{"formula": "gas-phase dissociative ionization e⁻ + Cu(nacnac)(C2H4) → Cu(C2H4) + nacnac⁺ (rearranged) + 2 e⁻", "case": "nacnac: N,N'-dimethyl-2,4-pentanediiminato", "xc": "r2SCAN-D4//ωB97X-D3(BJ)", "remark": "not checked against measurements", "thermochemical threshold energy at 0 K [eV]": 9.49}
{"formula": "zinc-blende InP", "sg": "F-43m", "case": "Se on P's site next to a vacancy of In, charge -1, spin 1/2, about Cs symmetry, nucleus: P with 4 In at 2.56 to 2.58 Å, 4.06 Å from the atom with the most spin, mean of 2 alike", "xc": "DD-PBE0 on HSE06 geometries", "remark": "the isotropic part lacks core polarization", "isotropic ³¹P hyperfine coupling a [MHz]": 27.9, "axial ³¹P hyperfine coupling b (A∥ = a + 2b) [MHz]": 17.1}
{"formula": "M-phase (P21/c) Hf0.5Zr0.5O2 (-111) film with 6 layers of metal ions and vacuum on both sides", "case": "In-doped on Hf sites, 2 In and 1 O vacancy per 44 Å² cell, Hf and Zr alternating by plane, bare, dopants in the outermost cation layer", "xc": "LDA on r2SCAN+rVV10 geometries", "remark": "not checked against measurements", "solution energy (taking up bixbyite In2O3 and giving off monoclinic HfO2) [eV per In]": 0.072, "change on doping in the vacuum-level step (face near the dopants minus far face) [eV]": -0.52}
{"formula": "bare Rh(111)", "case": "F atom (in F5W; bonded to W, and to Rh of the surface; one of 2 alike) of the adsorbed product of the step WF6 → WF5* + F*, coverage 1.01 per nm²", "xc": "PBEsol ΔSCF on r2SCAN+rVV10 geometries", "remark": "its lab check passed, but had no case like this; the product may have lower forms", "core-level F 1s binding energy (from the Fermi level, calibrated to one measured line) [eV]": 684.07}
{"formula": "amorphous gallium zinc oxide with an atomic Ga:Zn ratio of 1:5", "case": "Ga atom (bonded to 4 O; 3.69 Å from the defect) at an O vacancy (charge 0; the missing O was bonded to 1 Ga and 3 Zn; nearest metals Ga at 1.6 Å, Zn at 1.7 Å, Zn at 2.6 Å, Zn at 2.8 Å and Ga at 3.2 Å)", "xc": "LAK on r2SCAN geometries", "remark": "such values missed their lab check; a learned potential made the glass", "quadrupole coupling C_Q of ⁷¹Ga [MHz]": -12.6}
{"formula": "Pca2₁ HfO2 with 6.25% Y on cation sites, compensated by vacancies on 1.56% of O sites", "case": "(001) thin film, in-plane biaxial strain -1%, one Hf30Y2O63 quasirandom supercell, homogeneous ferroelectric switching along the Pbcm path in which O²⁻ penetrates the cation planes", "xc": "DFT (LDA)", "remark": "the same calculation in r2SCAN+rVV10 missed its lab check; real films switch at far lower fields", "intrinsic coercive field from the path's steepest slope (forward) [MV/cm]": 21.3, "intrinsic coercive field from the path's steepest slope (backward) [MV/cm]": 22.4}
{"formula": "the reactant complex of the gas-phase protolysis NbH3Cp2 + HCl → NbH3CpCl + CpH", "case": "singlet", "xc": "ωB97X-D3(BJ)", "Nb-C distance (bond that the reaction breaks) [Å]": 2.37, "Nb-C Mayer bond order (bond that the reaction breaks)": 2.08, "H-Cl distance (bond that the reaction breaks) [Å]": 1.32, "H-Cl Mayer bond order (bond that the reaction breaks)": 0.86, "Nb-Cl distance (bond that the reaction forms) [Å]": 4.01, "Nb-Cl Mayer bond order (bond that the reaction forms)": 0.06}
{"formula": "IGZO", "sg": "P2/m, No. 10", "case": "Li(Zn)–N(O) complex, cation-ordered structure, O site coordinated by 2 Ga + 2 Zn (mean distance 2.03 Å), total magnetic moment 1 μB for q = +1 and 0 μB for q = 0", "xc": "DD-r2SCAN", "remark": "one charge is never the lowest (negative U)", "mass-weighted displacement ΔQ between the charge states (+1/0) [amu^½ Å]": 3.33, "largest displacement of an atom between the charge states (+1/0) [Å]": 0.23}